Simulation summary

r2SCAN+rVV10 run on InGa3As3Sb [Pm] (remark: doubtful: it includes the strain energy of another functional's geometry) finished: energy of formation = -0.3 eV per atom
PBEsol run on K2SrPb2Se4 [No. 12] finished: energy of formation = -1.0 eV per atom